Computed values

PBEsol (partly with r2SCAN force constants) + T-matrix and Boltzmann transport run on 4H-carborundum, Fe substitutional on C, 4H, C k site, neutral charge state, off-site Fe (interstitial–vacancy-like), defect concentration 1×10²⁰ cm⁻³, directionally averaged (remark: the same calculation in r2SCAN missed its lab check; from a small supercell, whose images affect the defect strongly) finished: phonon thermal conductivity kph at 300 K for a Casimir length of 20 nm = 21.8 W/(m K), phonon thermal conductivity kph at 300 K for a Casimir length of 100 nm = 41.1 W/(m K), phonon thermal conductivity kph at 300 K for a Casimir length of 1000 nm = 65.2 W/(m K)